Calculated properties

We ran r2SCAN on MgSi(BO3)2 (R-3) and found that its isochoric specific heat at 298 K is 0.810 J/(g K). We ran HSE06 with spin–orbit coupling on holes in Ag3TaTe4 (P-43m) and found that its Seebeck coefficient at 300 K (doping 1e+18 per cm³) is 466 μV/K, its Seebeck coefficient at 300 K (doping 1e+19 per cm³) is 272 μV/K, its Seebeck coefficient at 300 K (doping 1e+20 per cm³) is 113 μV/K and its Seebeck coefficient at 300 K (doping 1e+21 per cm³) is 40 μV/K.